Calculated properties

At the HSE06+D3 level, Cu4TeI2 in P-3m1 shows a cell volume per atom of 22.3 Å^3/atom.

At the r2SCAN level, ThW2O8 in I-4 shows an average electron effective mass of 2.31 mₑ.

At the RPBE level, the (010) orthorhombic NdNiAl$_{2}$ surface in Cmcm, no. 63 (remark: on (010), nearest to Al) shows a DFT-RPBE N$_{2}$ dissociation barrier starting from the gas-phase molecule of 0.27 eV, a dissociation barrier of adsorbed N$_{2}$ (RPBE) of 0.89 eV, a transition-state energy E$_{TS}$ for dissociative adsorption of N$_{2}$ with the RPBE functional of 0.27 eV and a DFT-RPBE energy of side-by-side N$_{2}$ dissociation products of -1.55 eV.

According to r²SCAN+rVV10, the (11-20) surface of Na2PtC2 in P-3m1 has a surface energy σ of 0.60 J/m^2.